DFT-HSE06 run on HfGe2O6 in P-31m, trigonal finished: theoretical minimum direct energy gap = 6.06 eV
DFT-HSE06 run on SrSnN2 in I-42d finished: theoretical bandgap = 2.18 eV